Q: What does r2SCAN+rVV10 give for 2H-MoSeS in P63mc?
A: The single-axis rms displacement u$_{rms}$ (Mo, 298 K) is 0.066 Å, the single-axis rms displacement u$_{rms}$ (Se, 298 K) is 0.075 Å and the single-axis rms displacement u$_{rms}$ (S, 298 K) is 0.076 Å.

Q: What does r²SCAN give for Na3Mg2P5O16 in P2/c?
A: The single-axis rms displacement u$_{rms}$ (Na, 298 K) is 0.128 Å, the single-axis rms displacement u$_{rms}$ (Mg, 298 K) is 0.084 Å, the single-axis rms displacement u$_{rms}$ (P, 298 K) is 0.078 Å and the single-axis rms displacement u$_{rms}$ (O, 298 K) is 0.104 Å.

Q: What does r²SCAN give for cubic V$_{23}$C$_{6}$ in Fm$\bar{3}$m?
A: The single-axis rms displacement u$_{rms}$ (V, 298 K) is 0.063 Å and the single-axis rms displacement u$_{rms}$ (C, 298 K) is 0.068 Å.

Task: estimate the r²SCAN result for tetragonal Ag$_{2}$InBS$_{4}$ in I$\bar{4}$.
Answer: single-axis rms displacement u$_{rms}$ (Ag, 298 K) 0.168 Å, single-axis rms displacement u$_{rms}$ (In, 298 K) 0.111 Å, single-axis rms displacement u$_{rms}$ (B, 298 K) 0.100 Å and single-axis rms displacement u$_{rms}$ (S, 298 K) 0.113 Å

Q: What does r²SCAN give for alpha-KGdW$_{2}$O$_{8}$?
A: The single-axis rms displacement u$_{rms}$ (K, 298 K) is 0.128 Å, the single-axis rms displacement u$_{rms}$ (Gd, 298 K) is 0.069 Å, the single-axis rms displacement u$_{rms}$ (W, 298 K) is 0.065 Å and the single-axis rms displacement u$_{rms}$ (O, 298 K) is 0.091 Å.

Task: estimate the r2SCAN+U result for orthorhombic SrMn$_{6}$O$_{11}$ in Cmc2$_{1}$.
Answer: single-axis rms displacement u$_{rms}$ (Sr, 298 K) 0.089 Å, single-axis rms displacement u$_{rms}$ (Mn, 298 K) 0.062 Å and single-axis rms displacement u$_{rms}$ (O, 298 K) 0.077 Å

Q: What does r²SCAN give for cubic Cu$_{7}$Ag in Fm$\bar{3}$m?
A: The single-axis rms displacement u$_{rms}$ (Cu, 298 K) is 0.087 Å and the single-axis rms displacement u$_{rms}$ (Ag, 298 K) is 0.073 Å.

Task: estimate the r²SCAN result for α-Sm$_{2}$S$_{3}$.
Answer: single-axis rms displacement u$_{rms}$ (Sm, 298 K) 0.080 Å and single-axis rms displacement u$_{rms}$ (S, 298 K) 0.084 Å

Q: What does r2SCAN+rVV10 give for TlNbOBr4 in C2?
A: The single-axis rms displacement u$_{rms}$ (Tl, 298 K) is 0.189 Å, the single-axis rms displacement u$_{rms}$ (Nb, 298 K) is 0.109 Å, the single-axis rms displacement u$_{rms}$ (O, 298 K) is 0.127 Å and the single-axis rms displacement u$_{rms}$ (Br, 298 K) is 0.138 Å.

Q: What does r²SCAN give for trigonal SrAl$_{2}$Si$_{2}$O$_{8}$ in P$\bar{3}$c1?
A: The single-axis rms displacement u$_{rms}$ (Sr, 298 K) is 0.094 Å, the single-axis rms displacement u$_{rms}$ (Al, 298 K) is 0.073 Å, the single-axis rms displacement u$_{rms}$ (Si, 298 K) is 0.071 Å and the single-axis rms displacement u$_{rms}$ (O, 298 K) is 0.093 Å.

Q: What does r²SCAN give for hexagonal La$_{2}$O$_{2}$S?
A: The single-axis rms displacement u$_{rms}$ (La, 298 K) is 0.069 Å, the single-axis rms displacement u$_{rms}$ (O, 298 K) is 0.085 Å and the single-axis rms displacement u$_{rms}$ (S, 298 K) is 0.083 Å.

Q: What does r2SCAN+rVV10 give for KHo2CuSe4 in Cmcm?
A: The single-axis rms displacement u$_{rms}$ (K, 298 K) is 0.132 Å, the single-axis rms displacement u$_{rms}$ (Ho, 298 K) is 0.090 Å, the single-axis rms displacement u$_{rms}$ (Cu, 298 K) is 0.117 Å and the single-axis rms displacement u$_{rms}$ (Se, 298 K) is 0.096 Å.

Q: What does r²SCAN give for Cu6GeNbS8 in P63mc?
A: The single-axis rms displacement u$_{rms}$ (Cu, 298 K) is 0.117 Å, the single-axis rms displacement u$_{rms}$ (Ge, 298 K) is 0.088 Å, the single-axis rms displacement u$_{rms}$ (Nb, 298 K) is 0.085 Å and the single-axis rms displacement u$_{rms}$ (S, 298 K) is 0.096 Å.

Task: estimate the r²SCAN result for monoclinic AgAlGe$_{2}$O$_{6}$ in C2/c.
Answer: single-axis rms displacement u$_{rms}$ (Ag, 298 K) 0.154 Å, single-axis rms displacement u$_{rms}$ (Al, 298 K) 0.091 Å, single-axis rms displacement u$_{rms}$ (Ge, 298 K) 0.086 Å and single-axis rms displacement u$_{rms}$ (O, 298 K) 0.116 Å

Task: estimate the r2SCAN+rVV10 result for orthorhombic SrZrSe$_{3}$ in Pnma.
Answer: single-axis rms displacement u$_{rms}$ (Sr, 298 K) 0.112 Å, single-axis rms displacement u$_{rms}$ (Zr, 298 K) 0.094 Å and single-axis rms displacement u$_{rms}$ (Se, 298 K) 0.093 Å

Task: estimate the r²SCAN result for SnGe in F-43m.
Answer: single-axis rms displacement u$_{rms}$ (Sn, 298 K) 0.101 Å and single-axis rms displacement u$_{rms}$ (Ge, 298 K) 0.101 Å

Task: estimate the r2SCAN+rVV10 result for monoclinic Ba$_{2}$AsP in Cm.
Answer: single-axis rms displacement u$_{rms}$ (Ba, 298 K) 0.112 Å, single-axis rms displacement u$_{rms}$ (As, 298 K) 0.112 Å and single-axis rms displacement u$_{rms}$ (P, 298 K) 0.116 Å

Task: estimate the r2SCAN+U result for tetragonal Ba$_{5}$Y$_{8}$Mn$_{4}$O$_{21}$ in I4/m.
Answer: single-axis rms displacement u$_{rms}$ (Ba, 298 K) 0.087 Å, single-axis rms displacement u$_{rms}$ (Y, 298 K) 0.065 Å, single-axis rms displacement u$_{rms}$ (Mn, 298 K) 0.072 Å and single-axis rms displacement u$_{rms}$ (O, 298 K) 0.088 Å

Task: estimate the r²SCAN result for CsCl-type RuSi.
Answer: single-axis rms displacement u$_{rms}$ (Ru, 298 K) 0.053 Å and single-axis rms displacement u$_{rms}$ (Si, 298 K) 0.063 Å

Q: What does r²SCAN give for monoclinic Ca$_{3}$Ta$_{2}$O$_{8}$ in C2/c?
A: The single-axis rms displacement u$_{rms}$ (Ca, 298 K) is 0.091 Å, the single-axis rms displacement u$_{rms}$ (Ta, 298 K) is 0.069 Å and the single-axis rms displacement u$_{rms}$ (O, 298 K) is 0.100 Å.

Task: estimate the r²SCAN result for cubic Ni$_{2}$Zn$_{3}$Si in Fd$\bar{3}$m.
Answer: single-axis rms displacement u$_{rms}$ (Ni, 298 K) 0.070 Å, single-axis rms displacement u$_{rms}$ (Zn, 298 K) 0.096 Å and single-axis rms displacement u$_{rms}$ (Si, 298 K) 0.075 Å

Task: estimate the r²SCAN result for trigonal AlSnSbO$_{6}$ in P$\bar{3}$1c.
Answer: single-axis rms displacement u$_{rms}$ (Al, 298 K) 0.058 Å, single-axis rms displacement u$_{rms}$ (Sn, 298 K) 0.051 Å, single-axis rms displacement u$_{rms}$ (Sb, 298 K) 0.049 Å and single-axis rms displacement u$_{rms}$ (O, 298 K) 0.065 Å

Task: estimate the r²SCAN result for β-BaMo$_{2}$TeO$_{9}$.
Answer: single-axis rms displacement u$_{rms}$ (Ba, 298 K) 0.118 Å, single-axis rms displacement u$_{rms}$ (Mo, 298 K) 0.084 Å, single-axis rms displacement u$_{rms}$ (Te, 298 K) 0.087 Å and single-axis rms displacement u$_{rms}$ (O, 298 K) 0.111 Å

Q: What does r²SCAN give for CuAlTiS4 in Imma?
A: The single-axis rms displacement u$_{rms}$ (Cu, 298 K) is 0.098 Å, the single-axis rms displacement u$_{rms}$ (Al, 298 K) is 0.094 Å, the single-axis rms displacement u$_{rms}$ (Ti, 298 K) is 0.107 Å and the single-axis rms displacement u$_{rms}$ (S, 298 K) is 0.082 Å.